Simulation summary

crystal & system & method & remark & result \\
\hline
gaseous SnMe3(acac) & acac: acetylacetonato & PBE0-D3(BJ) & - & closest Sn-C separation between the central atom and its ligands 2.137 Å; longest Sn-C bond length, centre to ligand 2.159 Å; closest Sn-O separation between the central atom and its ligands 2.101 Å; longest Sn-O bond length, centre to ligand 2.387 Å; q$_{IAO}$ of the central Sn 1.41 e; QTAIM atomic charge q(Sn) at the central atom 1.89 e \\
wurtzite GaN with Sc on 16.7% of the cation sites & stress-free, one quasi-random Ga40Sc8N48 cell & GGA-PBEsol & not checked against measurements & c-axis longitudinal speed of sound under open-circuit conditions 7.40 km/s \\
AlCpCl2 adsorbed on Al/Sc-terminated Al3Sc(111) & - & RPBE//rev-vdW-DF2 & the same calculation in rev-vdW-DF2 missed its lab check; some starts fell apart, so it may be short-lived & adsorption energy (negative values indicate binding) -0.56 eV; ΔE$_f$ [Al(s), CH$_4$(g), HCl(g), H$_2$(g) reference] 3.86 eV \\
bare ruthenium(0001) & reaction RuCp2 → C10H9Ru* + H* (by C-H scission; RuCp2 = bis(cyclopentadienyl)ruthenium) at a full inhibitor layer of ethanol (bound by EtOH → C2H5O* + ½ H2; 5.7 per nm²), 1.57 nm² cell, gas at 10 Pa & transition-state theory on rev-vdW-DF2//r²SCAN+rVV10 & not checked against measurements; an unconfirmed saddle; assumes that the H is carried off; the inhibitors move aside, over an unknown barrier; with estimated vibrations & lg(r$_{net}$ / s⁻¹) per site, competing pathways excluded, T = 150 °C -9.6; lg(r$_{net}$ / s⁻¹) per site, competing pathways excluded, T = 250 °C -7.8; lg(r$_{net}$ / s⁻¹) per site, competing pathways excluded, T = 350 °C -6.6 \\